When the conversion of adsorbed (CH3)3CNH2 to adsorbed CH3C(CH2)(CH3)NH2 plus adsorbed hydrogen on Rh(111) covered beforehand by 1.3 hfac per nm² (1.57 nm² cell, hfac: hexafluoroacetylacetonate) is calculated with r2SCAN+rVV10//rev-vdW-DF2 (remark: the same calculation in rev-vdW-DF2 missed its lab check on clean surfaces' barriers; any barrier to entering the layer is left out; the slab's lower magnetic state isn't used), the energy of the activated complex relative to the reactant in the gas phase is -1.48 eV.